We ran HSE06 ΔSCF on r2SCAN+rVV10 geometries on a C atom (bonded to 2 H, O and C) of intact adsorbed EtOH on bare (11-20) face of 4H-SiC (coverage 0.93 per nm²) (remark: at best metastable, as a reacted form is lower; less sure, as electrons probably drifted into a level that the hole pulls down) and found that its C 1s core ionization energy (relative to the vacuum level of the surface with no adsorbate, calibrated using one experimental peak) is 292.33 eV and its C 1s CLS relative to the substrate component is 4.44 eV.
When an ordered monolayer of the alkyne C12H5F17 (Si-H* + R-C≡CH → Si-CH=CHR*, R = 1H,1H,2H,2H-perfluorodecyl) on Si(110):H (1 H per topmost Si) (2.39 molecules per nm², 1 per cell) is calculated with rev-vdW-DF2, the no. of gauche bonds in tails is 0 per cell, the average number of bonds anchoring the adsorbate to the surface is 1 per molecule and the adsorbate–substrate bond distance r(C–Si) is 1.88 Å.
When an ordered monolayer of the sulfonic acid C18H38O3S (R-SO3H → RSO3* + ½ H2, R = octadecyl) on bare Ir(111) (4.49 molecules per nm², 2 per cell) is calculated with rev-vdW-DF2 (remark: not checked against measurements; a thicker slab probably binds a little more strongly), the per-molecule reaction energy ΔEr (from the uncoated surface and gaseous reactant, ΔEr < 0 favorable) is -2.43 eV and the SAM formation energy per area vs the unfunctionalized surface and gas-phase precursor (favorable when negative) is -10.9 eV/nm².
We ran r²SCAN on Ga at the In position neighboring Ga at the In position in bixbyite indium(III) oxide (space group No. 206) (in its lowest form at each charge) (remark: the supercell may bias an open shell's anisotropy; not checked against measurements) and found that its lowest (most negative or least positive) strain derivative of the formation energy among defect orientations, (001) biaxial tension, charge state +1, Fermi level at the valence band maximum is 125 meV/%, its max. slope of formation energy vs. (001) biaxial tensile strain across orientational variants of the defect, q = +1, EF = VBM is 197 meV/%, its strain derivative of the defect formation energy for uniaxial stress along [110] (tensile strain positive), charge state +1, EF at the VBM, minimum over defect orientations is 38 meV/% and its max. dE_f/dε over orientations (uniaxial stress ∥ [110], tensile ε > 0, q = +1, EF = E_VBM) is 78 meV/%.